crystal; symmetry; case; method; result
ordered WS0.25Se1.75; P3m1; -; vdW-DF-C09; hole mass (harmonic mean over directions) 0.895 m_e
V4Sr3O9; C2; -; r²SCAN; magnetic moment 0.5 μB/atom
HfZr2TiSe8; I-42m; -; r²SCAN; lowest optical phonon at the zone centre (negative if imaginary) -30.74 cm⁻¹
BaBrI; F-43m; under 4 GPa pressure; PBE+D3(BJ); lowest optical phonon at the zone centre (negative if imaginary) 107.0 cm⁻¹